Formula & Symmetry & Method & Theoretical direct gap E$_{g}$,dir [eV] \\
\hline
GaBN2 & R3m & HSE06@PBE & 4.803 \\
AgHgSI & Pmma & GW (G0W0@r²SCAN) & 2.378 \\
Ca$_{2}$Zr$_{2}$S$_{3}$O$_{3}$ & Fmm2 & GW (G0W0@r²SCAN) & 2.828 \\
CsHI$_{2}$ & I4/mcm & DFT (PBEsol) & 3.881 \\